DFT results

ZnO, two-dimensional crystal
functional: PBE
E_vac − E_CBM: 3.57 eV

ZrVMn [#74]
functional: SevenNet-0 (machine-learned potential)
K0: 173 GPa

wurtzite AlSb [P63mc]
functional: B3LYP
calculated E_gap: 2.22 eV
measured: AlSb (sphalerite, F-43m): band gap = 1.6 eV (298 K)

8H-ZnS [#186], +1.5% uniaxial strain along [0001]
functional: PBE+D3(BJ)
calculated Eg^dir: 1.957 eV
measured: unstrained ZnS (8H, P63mc): band gap = 3.83 eV